Simulation summary

Formula  Space group  Method  Color coordinate L*  Redness (a*)  Yellowness (b*)  Chroma C*
Ca2Pd4Sn3Bi  No. 115  r2SCAN  82  1  26  26
ordered Sr0.5Ca0.5Zn  No. 26  r2SCAN  86  -3  8  8
La3Ag3In8  No. 71  r2SCAN  81  1  1  1
LuNiPb  No. 189  r2SCAN  75  7  -1  7
La2Rh4PdSn3  No. 115  r2SCAN  75  5  1  5
RhS4  No. 14  r2SCAN+rVV10  67  4  1  4
AcPd2F8  Immm  r2SCAN  62  20  3  21
Mn3Cu4Ge2  No. 189  r2SCAN  79  0.00  4  4
TiPt9Al2  No. 123  r2SCAN  83  -2  -1  2
Ba3RhIn  C2/m  r2SCAN  74  -3  0.00  3
TiPd8Sb2  No. 71  r2SCAN  82  0.00  2  2
Sc5Au4Ga  No. 123  r2SCAN  71  5  6  8
YCo3Si2  No. 191  r2SCAN  74  3  6  7
Pt2CuGe  Fmmm  r2SCAN  78  0.00  -1  1
Sc5Rh4In  No. 123  r2SCAN  73  5  10  11
Ca4IrO6  No. 167  r2SCAN  48  -4  4  6
CaRh3B2  No. 191  r2SCAN  75  -1  10  10
Ca3Zn2  P42/mnm  r2SCAN  88  -2  11  12
Hf2ZrNi2Pd2P4  No. 6  r2SCAN  75  1  2  2
V2CSe2  No. 164  r2SCAN+rVV10  74  -3  0.00  3
Nb3Au2  I4/mmm  r2SCAN  80  -3  0.00  3
SrCaRhCu  No. 38  r2SCAN  76  1  6  6
Y8Ga3Se4S  R-3m  r2SCAN  66  2  4  5
CaZn13  No. 226  r2SCAN  87  1  -1  1
Au3Zn7  C2/m  r2SCAN  91  0.00  2  2
MgCrIn5  No. 123  r2SCAN  88  1  -1  1
CaRhZnGe2  No. 119  r2SCAN  68  -2  -4  5
YCo2RhSi2  No. 74  r2SCAN  76  1  5  5
Pr2Re3B6  No. 15  r2SCAN  75  1  2  3
C14 ZrAl2  -  r2SCAN  78  0.00  0.00  1
Zr2Si  P-62m  r2SCAN  78  7  16  17
Sc6As2SeS3  No. 12  r2SCAN  55  -2  -5  5